DFT results

compound, space group, case, functional, remark, result
amorphous InGaZnO4 of low density (5.53 g/cm³), -, "Ga atom (bonded to 4 O at 1.84 to 1.86 Å), defect-free, quenched sample 4", LAK on r²SCAN geometries, such values missed their lab check; a learned potential made the glass, quadrupole interaction constant C_Q of the ⁷¹Ga nucleus 7.8 MHz
SiH₃* on Si/Ti-terminated Ti₅Si₃(0001), -, -, RPBE//rev-vdW-DF2, the same calculation in rev-vdW-DF2 missed its lab check; the program warned about an electronic state, formation energy relative to SiH₄(g) and H₂(g) -1.47 eV
Rh, No. 225, "freestanding 1.1-nm-thick (111)-oriented thin film, 5-atomic-layer slab, ordered F adsorption on the top side at a coverage of 8 × 10¹⁴ atoms/cm², conduction along [101̄] at 300 K", PBEsol on rescaled r²SCAN geometries, not checked against measurements, width-normalized ballistic conductance at ΔEF = -0.2 eV 23.4 G₀/nm; width-normalized ballistic conductance at ΔEF = -0.1 eV 23.3 G₀/nm; width-normalized ballistic conductance at ΔEF = +0.1 eV 20.9 G₀/nm; width-normalized ballistic conductance at ΔEF = +0.2 eV 21.3 G₀/nm
"amorphous multicomponent oxide with In, Ga and Zn cations in a mole ratio of 10:1:1", -, "H atom (of a hydroxyl; nearest O at 0.985 and 1.95 Å; its O has Zn at 2.08 Å (which has 4 O), In at 2.18 Å (5 O), In at 2.35 Å (6 O)) at interstitial H (charge +1; as a hydroxyl; nearest metals In at 2.5 Å, In at 2.7 Å, Zn at 2.7 Å, In at 2.9 Å and In at 3.1 Å)", LAK on r²SCAN geometries, "such values missed their lab check, which had only other elements; a learned potential made the glass", NQCC C_Q for ²H 0.238 MHz; electric field gradient asymmetry parameter 0.05
free pair of neutral silicon and niobium atoms, -, "lowest electronic state found, positive when Nb carries the partial positive charge", scalar-relativistic r²SCAN, -, dipole moment at R = 0.2 Å -1.62 D; dipole moment at R = 0.25 Å -2.36 D; dipole moment at R = 0.3 Å -3.02 D; dipole moment at R = 0.35 Å -3.12 D; dipole moment at R = 0.4 Å -3.09 D; dipole moment at R = 0.45 Å 2.16 D
gas-phase dissociative ionization e⁻ + Ir(thd)(CO) → Ir(thd)⁺ + CO + 2 e⁻, -, "thd: 2,2,6,6-tetramethyl-3,5-heptanedionato", PBE0-D3(BJ)//ωB97X-D3(BJ), not checked against measurements, thermochemical threshold at 0 K 9.86 eV
"indium zinc oxide (amorphous, 1 In per 3 Zn)", -, "In atom (bonded to 5 O; to 6 O without the defect; 2.40 Å from the defect) at an O vacancy (charge 0; the missing O was bonded to 2 In and 2 Zn; nearest metals Zn at 1.5 Å, In at 1.9 Å, In at 2.4 Å, Zn at 2.6 Å and Zn at 3.0 Å)", r2SCAN meta-GGA, "such values missed their lab check, which had only other elements; a learned potential made the glass; it may ionize in a larger cell; includes a lasting rearrangement of the glass", ¹¹⁵In C_Q -142 MHz; electric field gradient asymmetry parameter 0.73
amorphous In-Ga-Zn oxide (In:Ga:Zn = 4:2:3), -, "O atom (bonded to 1 In and 2 Ga; 2.58 Å from the defect) at interstitial H (charge +1; as a hydroxyl; nearest metals Ga at 2.5 Å, In at 2.5 Å, In at 2.6 Å, Ga at 2.7 Å and In at 2.8 Å)", LAK on r²SCAN geometries, such values missed their lab check; a learned potential made the glass, ¹⁷O C_Q 4.43 MHz